Calculated properties

PET-OMat-S (machine-learned potential) run on Hf2TiNb2C2N3 (space group No. 44) finished: formation energy = -1.21 eV/atom
DFT (PBEsol) run on YPtGa (space group P-62m), (10-10) surface, 12.6 Å film finished: density of states within about 0.2 eV of the Fermi level = 0.712 states/eV per atom
DFT (PBEsol) run on SiGe5 (space group No. 119), (100)-oriented surface, hydrogen-terminated film, 4.0 Å thick finished: calculated smallest direct gap = 1.875 eV
DFT (PBEsol) run on ZrMoW2Te8 (space group No. 6) (remark: doubtful: it includes the strain energy of another functional's geometry) finished: formation energy = -0.24 eV/atom